1. zinc substituting for aluminum near the interface of amorphous Al2O3 on amorphous InGaZn4O7, 4-coordinated site (all O) in amorphous Al2O3, 5.2 Å away from interface 1: HISS (remark: one site in one model; the same calculation in HSE06 missed its lab check) effective correlation energy U (charge 0) -0.45 eV
2. S adsorbed on clean Al(111), coverage 4.8 nm⁻², cell area 0.83 nm²: r²SCAN+rVV10 mean Bader charge before the modification (surface Al bonded to 1 S of the added atoms) 0.01 e, mean Bader charge after the modification (surface Al bonded to 1 S of the added atoms) 0.54 e, mean length of the intact back bonds to Al before the modification (surface Al bonded to 1 S of the added atoms) 2.833 Å, mean length of the intact back bonds to Al after the modification (surface Al bonded to 1 S of the added atoms) 2.820 Å